First-principles data

Calculations on TiCu3Au (No. 8) (start: r²SCAN) with G₀W₀@r2SCAN yield a lifetime of electrons at 2 eV by G0W0 of 2.3 fs, an inelastic mean free path of electrons at 2 eV by G0W0 of 1.1 nm, a lifetime of holes at 2 eV by G0W0 of 12.3 fs, an inelastic mean free path of holes at 2 eV by G0W0 of 4.1 nm and an inelastic mean free path of electrons at 5 eV by G0W0 of 0.7 nm.
Calculations on Sn5Sb6 (No. 65) (start: r²SCAN) with G₀W₀@r2SCAN yield a lifetime of electrons at 2 eV by G0W0 of 11.2 fs, an inelastic mean free path of electrons at 2 eV by G0W0 of 13.2 nm, a lifetime of holes at 2 eV by G0W0 of 7.4 fs, an inelastic mean free path of holes at 2 eV by G0W0 of 6.9 nm and an inelastic mean free path of electrons at 5 eV by G0W0 of 3.1 nm.
Calculations on HfAlB4 (No. 191) with G₀W₀@r2SCAN yield a lifetime of electrons at 2 eV by G0W0 of 13.3 fs, an inelastic mean free path of electrons at 2 eV by G0W0 of 9.3 nm, an inelastic mean free path of electrons at 5 eV by G0W0 of 2.9 nm, a lifetime of holes at 2 eV by G0W0 of 13.6 fs and an inelastic mean free path of holes at 2 eV by G0W0 of 8.0 nm.
Calculations on TaNbN2 (No. 187) with G₀W₀@r2SCAN yield a lifetime of electrons at 2 eV by G0W0 of 24.0 fs, an inelastic mean free path of electrons at 2 eV by G0W0 of 14.8 nm, an inelastic mean free path of electrons at 5 eV by G0W0 of 1.5 nm, a lifetime of holes at 2 eV by G0W0 of 14.6 fs and an inelastic mean free path of holes at 2 eV by G0W0 of 7.0 nm.
With G₀W₀@r2SCAN, we obtain for TiPdAu3 (Cm) (start: r²SCAN) a lifetime of electrons at 2 eV by G0W0 of 3.7 fs, an inelastic mean free path of electrons at 2 eV by G0W0 of 1.8 nm, a lifetime of holes at 2 eV by G0W0 of 10.8 fs, an inelastic mean free path of holes at 2 eV by G0W0 of 2.0 nm and an inelastic mean free path of electrons at 5 eV by G0W0 of 1.0 nm.
Calculations on TaNbMoSi6 (No. 3) (start: r²SCAN) with G₀W₀@r2SCAN yield a lifetime of electrons at 2 eV by G0W0 of 13.8 fs, an inelastic mean free path of electrons at 2 eV by G0W0 of 4.1 nm, a lifetime of holes at 2 eV by G0W0 of 11.9 fs, an inelastic mean free path of holes at 2 eV by G0W0 of 3.4 nm and an inelastic mean free path of electrons at 5 eV by G0W0 of 1.3 nm.
Calculations on rock salt indium monotelluride with G₀W₀@r2SCAN yield a lifetime of electrons at 2 eV by G0W0 of 12.3 fs, an inelastic mean free path of electrons at 2 eV by G0W0 of 9.5 nm, an inelastic mean free path of electrons at 5 eV by G0W0 of 2.5 nm, a lifetime of holes at 2 eV by G0W0 of 8.6 fs and an inelastic mean free path of holes at 2 eV by G0W0 of 6.4 nm.
Calculations on NbMo (No. 221) with G₀W₀@r2SCAN yield a lifetime of electrons at 2 eV by G0W0 of 16.1 fs, an inelastic mean free path of electrons at 2 eV by G0W0 of 10.1 nm, an inelastic mean free path of electrons at 5 eV by G0W0 of 1.3 nm, a lifetime of holes at 2 eV by G0W0 of 5.7 fs and an inelastic mean free path of holes at 2 eV by G0W0 of 2.2 nm.
With G₀W₀@r2SCAN, we obtain for β-brass (CuZn) (Pm-3m) a lifetime of electrons at 2 eV by G0W0 of 20.6 fs, an inelastic mean free path of electrons at 2 eV by G0W0 of 26.1 nm, an inelastic mean free path of electrons at 5 eV by G0W0 of 6.6 nm, a lifetime of holes at 2 eV by G0W0 of 14.1 fs and an inelastic mean free path of holes at 2 eV by G0W0 of 9.8 nm.
Calculations on ScHf3N4 (Pm-3m) with G₀W₀@r2SCAN yield a lifetime of electrons at 2 eV by G0W0 of 6.9 fs, an inelastic mean free path of electrons at 2 eV by G0W0 of 6.1 nm, an inelastic mean free path of electrons at 5 eV by G0W0 of 1.1 nm, a lifetime of holes at 2 eV by G0W0 of 7.0 fs and an inelastic mean free path of holes at 2 eV by G0W0 of 6.7 nm.
With G₀W₀@r2SCAN, we obtain for AuVO3 (No. 221) a lifetime of electrons at 2 eV by G0W0 of 3.3 fs, an inelastic mean free path of electrons at 2 eV by G0W0 of 0.8 nm, an inelastic mean free path of electrons at 5 eV by G0W0 of 0.5 nm, a lifetime of holes at 2 eV by G0W0 of 0.9 fs and an inelastic mean free path of holes at 2 eV by G0W0 of 0.2 nm.
Calculations on Cu3Ga3Al (No. 164) (start: r²SCAN) with G₀W₀@r2SCAN yield a lifetime of electrons at 2 eV by G0W0 of 15.9 fs, an inelastic mean free path of electrons at 2 eV by G0W0 of 13.3 nm, a lifetime of holes at 2 eV by G0W0 of 13.5 fs, an inelastic mean free path of holes at 2 eV by G0W0 of 7.5 nm and an inelastic mean free path of electrons at 5 eV by G0W0 of 3.2 nm.
Calculations on Pt2Si (diplatinum silicide) (No. 189) with G₀W₀@r2SCAN yield a lifetime of electrons at 2 eV by G0W0 of 21.7 fs, an inelastic mean free path of electrons at 2 eV by G0W0 of 14.1 nm, an inelastic mean free path of electrons at 5 eV by G0W0 of 2.4 nm, a lifetime of holes at 2 eV by G0W0 of 14.4 fs and an inelastic mean free path of holes at 2 eV by G0W0 of 2.1 nm.
Calculations on triclinic iridium ditelluride (No. 2) with G₀W₀@r2SCAN yield a lifetime of electrons at 2 eV by G0W0 of 11.9 fs, an inelastic mean free path of electrons at 2 eV by G0W0 of 5.3 nm, an inelastic mean free path of electrons at 5 eV by G0W0 of 1.6 nm, a lifetime of holes at 2 eV by G0W0 of 5.2 fs and an inelastic mean free path of holes at 2 eV by G0W0 of 0.9 nm.
Calculations on 211 MAX phase vanadium aluminum carbide with G₀W₀@r2SCAN yield a lifetime of electrons at 2 eV by G0W0 of 3.6 fs, an inelastic mean free path of electrons at 2 eV by G0W0 of 0.8 nm, an inelastic mean free path of electrons at 5 eV by G0W0 of 0.5 nm, a lifetime of holes at 2 eV by G0W0 of 5.9 fs and an inelastic mean free path of holes at 2 eV by G0W0 of 1.5 nm.
Calculations on SnTe4 (R-3m) (start: r²SCAN) with G₀W₀@r2SCAN yield a lifetime of electrons at 2 eV by G0W0 of 4.4 fs, an inelastic mean free path of electrons at 2 eV by G0W0 of 3.0 nm, a lifetime of holes at 2 eV by G0W0 of 6.9 fs, an inelastic mean free path of holes at 2 eV by G0W0 of 6.4 nm and an inelastic mean free path of electrons at 5 eV by G0W0 of 2.3 nm.